crystal; space group; system; theory; remark; result
Li6LaYBi4; P2/m; neutral Li_i, 24-site supercell, all Δμ = 0 relative to the elemental phases; DFT-PBE; -; ΔE_f 0.65 eV
(001) NaCl-type cadmium monosulfide surface; -; 5.4 Å slab; vdW-DF2; -; surface energy per unit area 0.39 J/m²
ordered Ga0.5Al0.5P; R3m; neutral V_Ga, 28-site supercell, all Δμ = 0 relative to the elemental phases; WC; doubtful: it includes the strain energy of another functional's geometry; ΔE_f 4.52 eV
(010) Mg2ZnO3 surface; Immm; 4.3 Å slab; hybrid DFT (HSE06); -; valence band maximum below the vacuum level 5.97 eV